| formula | functional | density of states within about 0.2 eV of the Fermi level [states/eV per atom] |
|---|---|---|
| Cu3Au-type Cu₃Pd | DFT-PBE | 0.364 |